{"formula": "m-HfO2", "case": "interstitial H next to substitutional Al on the Hf site, C1-symmetric defect with net charge -2", "xc": "RPBE at r²SCAN's lattice", "mean distance from H to 2 Hf neighbours (for the defect's H) [Å]": 2.080, "mean distance from Al to 2 O neighbours (for the defect's Al) [Å]": 1.892}